First-principles data

Sr$_{5}$Sb$_{2}$O$_{2}$ [Ima2, no. 46]; r2SCAN+rVV10; formation energy: -2.04 eV/atom
SrZn$_{2}$F$_{6}$ [P-31m, no. 162]; Boltzmann equation in r2SCAN; share of the lattice thermal conductivity that is tunnelling between modes at 300 K by the Boltzmann equation in r2SCAN: 12.00 %; ratio of the best direction's lattice thermal conductivity to the worst's at 300 K by the Boltzmann equation in r2SCAN: 1.30; lattice thermal conductivity in its worst direction at 300 K by the Boltzmann equation in r2SCAN: 2.78 W/(m K); mean width of the phonons, as a share of their frequency, at 300 K by the Boltzmann equation in r2SCAN: 4.30 %; mean lattice thermal conductivity in r2SCAN at 300 K: 3.3 W/(m K)